Computed values

* BaMgS₂O₈ (R-3), neutral vacancy on the barium sublattice, 48-atom cell, μ_i = μ_i(pure element): DFT-PBEsol defect formation energy 11.0 eV
* LaScNiP2 (P63mc), neutral La-on-Sc antisite, 30-atom cell, from the pure elements: SevenNet-l3i5 (machine-learned potential) defect formation energy 0.8 eV
* Ti₂RhPtCu₂Al₂ (P-4m2), neutral vacancy on the platinum sublattice, 32-atom cell, μ_i = μ_i(pure element): DFT-PBEsol defect formation energy 3.2 eV
* Sr₃Gd₄O₉ (R3), neutral vacancy on the gadolinium sublattice (site 4 of 4), 32-atom cell, μ_i = μ_i(pure element): DFT-PBEsol defect formation energy 11.1 eV
* TiAu₉ (C2/m), neutral titanium antisite on the gold site (site 2 of 5), 30-atom supercell, Au-rich conditions: DFT-r2SCAN defect formation energy 0.0 eV
* LaIrAs₂ (R-3m), neutral vacancy on the iridium sublattice, 32-atom cell, μ_i = μ_i(pure element): DFT-HSE06 (remark: doubtful: it includes the strain energy of another functional's geometry) defect formation energy 3.8 eV
* ScIrAu₂ (P4/mmm), neutral gold antisite on the iridium site, 32-atom cell, μ_i = μ_i(pure element): DFT-r2SCAN defect formation energy 0.4 eV
* Lu₂AlNbO₇ (Cm), neutral vacancy on the oxygen sublattice (site 4 of 5), 33-atom cell, μ_i = μ_i(pure element): DFT-HSE06 defect formation energy 6.0 eV
* Mg2Ir3Zn6 (C2/m), neutral Ir vacancy (next to 1 Ir, 3 Mg and 8 Zn), 33-atom cell, from the pure elements: PET-OMat-S (machine-learned potential) defect formation energy 1.0 eV
* Ti₂Nb₃CN₄ (P-6m2), neutral vacancy on the titanium sublattice, 40-atom cell, μ_i = μ_i(pure element): DFT (LDA) (remark: doubtful: it includes the strain energy of another functional's geometry) defect formation energy 4.2 eV
* ordered GaTe₀.₅Se₀.₅ (P3m1), neutral vacancy on the gallium sublattice (site 6 of 6), 36-atom cell, μ_i = μ_i(pure element): PET-OMat-S+D3(BJ) (machine-learned potential) defect formation energy 1.8 eV
* Ni₃ZnSi₂ (P6/mmm), neutral zinc antisite on the silicon site, 36-atom cell, μ_i = μ_i(pure element): DFT-HSE06 (remark: doubtful: it includes the strain energy of another functional's geometry) defect formation energy 1.1 eV
* CoPdNiSi6 (P3m1), neutral Pd-on-Ni antisite, 36-atom cell, from the pure elements: DFT-r2SCAN defect formation energy 0.7 eV
* Ta6CrAlC4 (P-6m2), neutral Al-on-Ta antisite (site 1 of 3), 48-atom cell, from the pure elements: mBEEF (remark: doubtful: it includes the strain energy of another functional's geometry) defect formation energy 1.8 eV
* HfTi₂Zn₃ (P4/mmm), neutral hafnium antisite on the titanium site, 24-atom cell, μ_i = μ_i(pure element): GAM defect formation energy 0.1 eV
* Sc₂I₃ (C2/m), neutral vacancy on the scandium sublattice (4-fold site), 30-atom supercell, Sc-rich conditions: MACE-MPA-0+D3(BJ) (machine-learned potential) defect formation energy 2.0 eV